Relaxed structures from a DFT study of La on Hf's site next to a vacancy of O in HfSiO4 (I41/amd)

They can include metastable forms, forms that only their symmetry keeps from distorting, and reference structures, such as a clean host or a free molecule. Many lattices were held, and may come from another functional. Learned potentials proposed many of the starting structures, and made any amorphous part.

A supercell with the defect (29 Hf, 1 La, 119 O and 30 Si atoms, net moment 1 μB), relaxed in HSE06:
179
Lattice="9.8718 3.2906 8.9562 3.2906 -9.8718 -8.9562 -3.2906 9.8718 -8.9562" pbc="T T T"
O -0.001 0.304 -16.621
Si -0.003 1.607 -15.631
O 1.221 -1.725 -15.217
O 1.218 1.611 -14.557
Hf 3.292 1.65 -14.181
O 3.29 -0.428 -13.777
O -0.015 3.721 -13.101
Si 3.3 -1.633 -12.686
Hf -0.002 1.64 -12.679
O 2.079 -4.918 -12.281
O 4.502 1.641 -12.281
O 2.075 1.651 -12.265
O 2.084 -1.619 -11.614
O 4.517 -1.609 -11.613
Si 3.291 -4.862 -11.195
Si 3.292 1.654 -11.194
Hf -0.014 4.943 -11.2
O 0.002 0.431 -10.783
O 6.608 0.432 -10.774
O -0.01 2.865 -10.783
O 6.573 2.853 -10.801
O 3.287 -6.017 -10.077
O 3.296 -3.634 -10.142
O 3.305 0.448 -10.108
O 3.288 2.866 -10.114
La 3.288 -8.3 -9.737
Hf 3.306 -1.621 -9.696
Si 0 1.648 -9.708
Si 6.606 1.654 -9.704
Hf 3.239 4.939 -9.707
O 1.234 -1.645 -9.296
O 5.381 -1.633 -9.291
O -1.243 4.948 -9.289
O 1.176 4.949 -9.301
O 5.237 4.941 -9.253
O 5.374 -4.932 -8.614
O 1.217 1.649 -8.63
O 5.397 1.648 -8.62
O 7.848 1.709 -8.64
O -1.268 8.294 -8.644
Hf 3.29 -4.944 -8.199
Si 6.59 -1.639 -8.208
Hf 3.297 1.654 -8.214
Si 6.466 4.932 -8.203
Si -0.027 4.951 -8.212
O 3.298 -2.858 -7.801
O 3.305 -0.424 -7.792
O 3.248 3.72 -7.79
O 3.238 6.157 -7.788
O 3.288 -6.988 -7.658
O 6.592 -2.854 -7.131
O 6.6 -0.42 -7.136
O -0.011 3.733 -7.145
O 6.538 3.72 -7.117
O 6.547 6.142 -7.116
O -0.029 6.168 -7.135
Hf 6.577 -4.936 -6.723
Si 3.301 -1.648 -6.721
Hf 0.001 1.649 -6.745
Hf 6.568 1.652 -6.706
Si 3.268 4.938 -6.717
Hf 0.017 8.24 -6.701
O 2.065 -4.909 -6.291
O 4.508 -4.913 -6.292
O 2.083 1.64 -6.314
O 8.656 1.563 -6.259
O 4.509 1.653 -6.324
O 2.077 8.232 -6.301
O 4.504 8.218 -6.305
O 4.516 -1.657 -5.642
O 8.655 -1.664 -5.629
O 2.087 -1.646 -5.641
O 2.062 4.938 -5.629
O 4.49 4.945 -5.643
O 8.647 4.898 -5.602
Si 3.286 -4.933 -5.223
Hf 6.585 -1.65 -5.224
Si 3.299 1.644 -5.235
Si 9.875 1.611 -5.179
Hf -0.004 4.938 -5.223
Hf 6.573 4.934 -5.219
Si 3.295 8.226 -5.223
O 0.001 0.414 -4.891
O 0.002 2.863 -4.867
O 6.569 -6.15 -4.815
O 6.581 -3.721 -4.817
O 6.57 0.425 -4.813
O 6.59 2.851 -4.816
O 0.02 7.02 -4.805
O 6.581 7.014 -4.805
O 9.828 -3.729 -4.16
O 3.349 0.42 -4.172
O 3.327 2.866 -4.165
O 3.286 -3.721 -4.134
O 9.882 0.405 -4.105
O 9.876 2.842 -4.133
O 3.294 7.015 -4.139
O 3.297 9.44 -4.143
Si -0.001 1.628 -3.815
Si 6.565 -4.935 -3.738
Hf 9.872 -1.667 -3.716
Hf 3.311 -1.642 -3.74
Si 6.595 1.639 -3.734
Hf 3.285 4.936 -3.737
Si 6.575 8.234 -3.736
O 1.224 -1.655 -3.329
O 5.37 -1.656 -3.322
O 7.794 -1.646 -3.316
O 5.366 4.934 -3.324
O 7.793 4.935 -3.312
O 1.212 4.954 -3.324
O 1.285 1.596 -2.835
O 5.344 -4.933 -2.664
O 7.769 -4.935 -2.652
O 5.389 1.647 -2.651
O 7.816 1.636 -2.663
O 5.37 8.245 -2.643
O 7.78 8.249 -2.644
Hf 9.834 -4.942 -2.259
Hf 3.323 1.65 -2.261
Si 6.58 -1.649 -2.238
Hf 9.892 1.635 -2.229
Si 6.578 4.93 -2.241
Hf 3.288 8.23 -2.238
O 3.266 -2.855 -1.815
O 9.86 -2.864 -1.836
O 3.299 -0.433 -1.846
O 9.882 -0.441 -1.81
O 3.298 3.729 -1.844
O 3.288 6.156 -1.824
O 6.556 -2.858 -1.156
O 6.586 -0.437 -1.158
O 6.594 3.72 -1.159
O 6.572 6.15 -1.165
O 6.58 10.374 -1.104
Hf 6.627 1.638 -0.755
Si 3.288 4.934 -0.751
Hf 6.573 8.197 -0.752
Si 9.871 -1.66 -0.74
Si 3.267 -1.631 -0.747
O 10.894 -4.955 -0.38
O 2.264 1.638 -0.384
O 4.631 1.645 -0.3
O 8.686 1.631 -0.346
O 4.516 8.232 -0.33
O 8.651 -1.667 0.334
O 11.077 -1.655 0.349
O 4.474 -1.638 0.343
O 4.508 4.926 0.323
O 8.658 4.938 0.328
Hf 6.576 -1.65 0.744
Si 3.401 1.646 0.749
Si 9.893 1.635 0.735
Hf 6.579 4.909 0.746
Hf 6.583 11.411 0.892
O 6.622 0.414 1.164
O 6.625 2.85 1.165
O 6.576 6.982 1.153
O 6.578 9.387 1.179
O 3.323 0.434 1.834
O 9.879 0.426 1.82
O 3.326 2.857 1.834
O 9.882 2.853 1.8
Hf 9.871 -1.655 2.239
Si 6.6 1.631 2.238
Si 6.578 8.168 2.257
O 5.361 4.928 2.631
O 7.79 4.931 2.648
O 5.376 1.626 3.31
O 7.805 1.638 3.326
O 7.792 8.196 3.327
Hf 9.879 1.645 3.691
Si 6.568 4.924 3.722
O 9.861 -0.425 4.143
O 6.524 3.701 4.787
Hf 6.568 1.643 5.216
O 8.653 1.64 5.632
O 8.584 4.887 6.121
Si 9.875 1.616 6.685
